DFT results

With r2SCAN meta-GGA, we obtain for LaNiZn (C2/m) a shortest Ni–Zn bond length of 2.54 Å and a shortest La–Ni bond length of 2.88 Å.